Simulation summary

formula & space group & theory & remark & formation energy [eV atom⁻¹] \\
\hline
ordered Ca$_{0.25}$Ba$_{0.75}$O$_{2}$ & R$\bar{3}$ & DFT (LDA) & doubtful & -2.1 \\